First-principles data

AgCsCl3 [I4/mmm, tetragonal], holes in the valence band by HSE06 + spin-orbit coupling → (PF/τ)_max (300 K) 0.034 ×10¹⁰ W/(m K² s), (PF/τ)_max (600 K) 0.52 ×10¹⁰ W/(m K² s), (PF/τ)_max (900 K) 1.6 ×10¹⁰ W/(m K² s)
HfCaLi2F8 [I-4, tetragonal], at 600 kelvin by r2SCAN meta-GGA → κ_L along a in a single 100 nm grain 1.9 W/m·K, b-axis lattice thermal conductivity of a single 100 nm grain 1.9 W/m·K, grain-interior phonon thermal conductivity parallel to c at 100 nm grain size 1.9 W/m·K
SnBi2BaS6 [R3, rhombohedral] by HSE06 hybrid DFT → ε_∞ 8.98, real part of the refractive index 3.00, double refraction 0.011, R (below E_g) 0.250, electronic part of the polarisability (α_el) 47.3 Å³ per formula unit
AgCu2VSe4 [P-42m], electrons by r2SCAN + spin-orbit coupling (remark: The undoped crystal's own electrons and holes change the coefficient by 10 μV/K or more up to 10¹⁸ per cm³ at 600 K and up to 10¹⁹ at 900 K, and the second set's often at heavier doping and lower temperature too. Those values, of which some even have their sign reversed, hang on the gap, and on giving electrons and holes the same relaxation time. r2SCAN usually makes a gap too narrow. HSE06 gives these bands a gap of 1.59 eV) → absolute Seebeck coefficient S(T = 600 K) at doping level N = 1e+18 cm⁻³ -715 μV K⁻¹, absolute Seebeck coefficient S(T = 600 K) at doping level N = 1e+19 cm⁻³ -578 μV K⁻¹, absolute Seebeck coefficient S(T = 600 K) at doping level N = 1e+20 cm⁻³ -382 μV K⁻¹, absolute Seebeck coefficient S(T = 600 K) at doping level N = 1e+21 cm⁻³ -196 μV K⁻¹
NiFeTi2Sb2 [R3m, rhombohedral] by r2SCAN meta-GGA → frequency of the strongest Raman-active phonon 266 cm^-1, area percentage of the strongest Raman peak 21, Raman efficiency of the strongest peak 3700 ×10⁻⁹ per cm per sr, total Raman efficiency S_tot 17000 ×10⁻⁹ per cm per sr, average high-frequency dielectric constant ε_∞ 20.36
WTa2Ba4O12 [R3m, rhombohedral] by r2SCAN meta-GGA → static k value 53.8
Gd2Si2O7 [C2/m, monoclinic] by r2SCAN meta-GGA → distance between the nearest silicon and oxygen atoms 1.62 angstrom, distance between the nearest gadolinium and oxygen atoms 2.29 angstrom
tetragonal Pt2Si by r2SCAN meta-GGA → mean linear CTE at 300 K 8.2 ×10⁻⁶ K⁻¹, mean CLTE, 300 K to 1000 K 8.7 ×10⁻⁶ K⁻¹, fully quasi-harmonic thermal expansion coefficient at 300 K 8.6 ×10⁻⁶ K⁻¹, Grüneisen parameter γ at 300 K 2.20, thermal pressure coefficient at 300 K 5.4 MPa/K, relative volume increase due to zero-point motion 0.37 % of volume
gamma-LiFeO2 [I41/amd] by r2SCAN+U → V/N 8.9 Å3/atom
MoVSc2O6 [R3, rhombohedral] by r2SCAN+U (remark: without LO-TO splitting) → highest phonon wavenumber at q = 0 (without LO–TO splitting) 649 cm^-1
Cu2Mg2Sr3Sb4 [P-3m1, trigonal], holes in the valence band by HSE06 + spin-orbit coupling → absolute Seebeck coefficient S(T = 300 K) at doping level N = 1e+18 cm⁻³ 310 μV K⁻¹, absolute Seebeck coefficient S(T = 300 K) at doping level N = 1e+19 cm⁻³ 136 μV K⁻¹, absolute Seebeck coefficient S(T = 300 K) at doping level N = 1e+20 cm⁻³ 33 μV K⁻¹
TbTlP2Se6 [P2_1, monoclinic], at 600 kelvin by r2SCAN+rVV10 → cubic force at classical thermal amplitudes (% of harmonic) 25, Γ_4ph as a percentage of Γ_total for heat-carrying phonons 16, percent of lattice heat conduction due to interband phonon tunneling 32
CrGeMoO6 [P4_2nm, tetragonal] by r2SCAN+U and HSE06 → largest thickness-shear coupling k² 0.5 %, largest effective transverse piezoelectric coefficient of a clamped film 0.49 C/m², largest energy harvesting figure of merit e_31,f²/ε 1.4 GPa
MoSr2BaN4 [Pmn2_1, orthorhombic] by r2SCAN meta-GGA (remark: without LO-TO splitting) → highest phonon wavenumber at q = 0 (without LO–TO splitting) 847 cm^-1
AlGaCu2Se4 [I-42m, tetragonal], at 600 kelvin by r2SCAN meta-GGA → κ_L along a in a single 100 nm grain 2.0 W/m·K, b-axis lattice thermal conductivity of a single 100 nm grain 2.0 W/m·K, grain-interior phonon thermal conductivity parallel to c at 100 nm grain size 1.4 W/m·K
BaCeN2 [P63/mmc] by r2SCAN meta-GGA → calculated direct gap E_g^dir 1.18 eV
Ni3Zr3Sb4 [I-43d, cubic], holes in the valence band by HSE06 + spin-orbit coupling → (PF/τ)_max (300 K) 19 ×10¹⁰ W/(m K² s), (PF/τ)_max (600 K) 38 ×10¹⁰ W/(m K² s), (PF/τ)_max (900 K) 46 ×10¹⁰ W/(m K² s)
Cd5Te4S [R3m, rhombohedral] by r2SCAN+rVV10 → ΔH_f -0.54 eV atom⁻¹
NbLa2KO6 [C2/m, monoclinic] by r2SCAN meta-GGA → c_V(298 K) 0.402 J/g·K
luzonite AlGa3As4, free carriers (electrons) by r2SCAN + spin-orbit coupling → (PF/τ)_max (300 K, abs(S) ≥ 100 μV/K) 6.0 ×10¹⁰ W/(m K² s), (PF/τ)_max (600 K, abs(S) ≥ 100 μV/K) 23 ×10¹⁰ W/(m K² s)
PtY2BaO5 [P4/mbm, tetragonal] by r2SCAN meta-GGA → per-axis rms displacement of Ba atoms from equilibrium at 298 K 0.084 angstrom, per-axis rms displacement of Y atoms from equilibrium at 298 K 0.067 angstrom, per-axis rms displacement of Pt atoms from equilibrium at 298 K 0.057 angstrom, per-axis rms displacement of O atoms from equilibrium at 298 K 0.091 angstrom
Al2O3 [Pbcn] by r2SCAN meta-GGA → ε_∞ 3.18, ionic part of the relative permittivity 8.43, real part of the refractive index 1.78, double refraction 0.003, R (below E_g) 0.079, electronic part of the polarisability (α_el) 4.18 Å³ per formula unit; vs observed: Al2O3 (phase not stated): electronic permittivity 3.1, refractive index 1.7, size of the birefringence 0.008
AgRb2PS4 [P-1, triclinic], holes in the valence band by HSE06 + spin-orbit coupling → absolute Seebeck coefficient S(T = 300 K) at doping level N = 1e+18 cm⁻³ 656 μV K⁻¹, absolute Seebeck coefficient S(T = 300 K) at doping level N = 1e+19 cm⁻³ 458 μV K⁻¹, absolute Seebeck coefficient S(T = 300 K) at doping level N = 1e+20 cm⁻³ 268 μV K⁻¹, absolute Seebeck coefficient S(T = 300 K) at doping level N = 1e+21 cm⁻³ 103 μV K⁻¹
SrSb2F12 [P-1, triclinic] by r2SCAN+rVV10 → phonon free energy F_ph(50 K) 56 meV per atom, phonon free energy F_ph(100 K) 53 meV per atom, phonon free energy F_ph(200 K) 40 meV per atom, phonon free energy F_ph(298 K) 18 meV per atom, phonon free energy F_ph(600 K) -87 meV per atom, phonon free energy F_ph(1000 K) -282 meV per atom